## YRh2Ge2 (space group I4/mmm)
GGA-PBEsol results
density of states within about 0.2 eV of the Fermi level: 0.472 states/eV per atom
Drude plasma energy (mean over directions): 4.100 eV
Drude plasma energy (in the basal plane): 3.384 eV
Drude plasma energy (along c): 5.246 eV
resistivity times mean free path, ρλ (mean over directions): 15.94 10⁻¹⁶ Ω m²
resistivity times mean free path, ρλ (in the basal plane): 20.83 10⁻¹⁶ Ω m²

## AlAg (space group P-6m2, hexagonal)
GGA-PBEsol results
density of states within about 0.2 eV of the Fermi level: 0.258 states/eV per atom
mean Fermi velocity: 9.838 10⁵ m/s

## Al₅CoW₂ (space group P4/mmm, tetragonal)
GGA-PBE results
density of states within about 0.2 eV of the Fermi level: 0.406 states/eV per atom
spin polarisation near the Fermi level: -55.90 %
largest spin moment on one atom: 1.302 μB

## FeHfSr₂O₆ (space group Fm-3m, cubic), -0.8% biaxial strain in the (001) plane
r²SCAN results
remark: doubtful
density of states within about 0.2 eV of the Fermi level: 0.384 states/eV per atom
spin polarisation near the Fermi level: -100 %
energy relative to the unstrained cell: 2.399 meV/atom